Cu2Ir2S3O3 [Cm, #8] by SevenNet-l3i5 (machine-learned potential) -> atomic volume 15 Å³ per atom
PtPdAg14 [Amm2], neutral Pt-on-Ag antisite (site 5 of 7), 32-atom cell, from the pure elements by DFT-r2SCAN -> formation energy E_f 0.0 eV
NiPd5(10-10) [R32, #155], 8.1-Å-thick slab by vdW-DF2 -> net magnetization 0.4 μB per atom
Ir2TaScCa [I-4m2, #119] by DFT-HSE06 -> theoretical band gap 0.0 eV